Computed values

| Crystal | Symmetry | Theory | Remark | Maximum zone-center phonon frequency (no LO-TO splitting) [cm-1] |
|---|---|---|---|---|
| NbSn3S8 | P-3m1, No. 164 | vdW-DF-C09 | without LO-TO splitting | 335 |
| Ti2NCl | P-3m1, No. 164 | MACE-MPA-0 (machine-learned potential) | doubtful: it relaxed to a cell whose proportions differ from the given one's by over 8%; without LO-TO splitting | 513 |
| TiMo3CN | Imm2 | PET-OMAD-S (machine-learned potential) | without LO-TO splitting | 686 |
| CdZn4S3Te2 | R3m | Stillinger-Weber (force field) | without LO-TO splitting | 438 |
| HgZnSeTe | P3m1, No. 156 | DFT (PBEsol) | without LO-TO splitting | 207 |
| TiNbMo2 | Imm2, No. 44 | DFT-LDA | without LO-TO splitting | 273 |
| Ti2CuAl | Pmmm | DFT (PBEsol) | without LO-TO splitting | 344 |
| Ti3NbN4 | R-3m | PET-OMat-S (machine-learned potential) | without LO-TO splitting | 564 |